When amorphous Ge₃₆In₅Se₅₉ is calculated with r2SCAN+rVV10 (remark: a learned potential made the glass; this method failed its lab check; its conductivities tend to be low), the κAF at 100 K is 0.158 W/mK, the κAF at 150 K is 0.169 W/mK, the κAF at 200 K is 0.174 W/mK, the κAF at 250 K is 0.177 W/mK, the κAF at 400 K is 0.180 W/mK and the κAF at 500 K is 0.181 W/mK.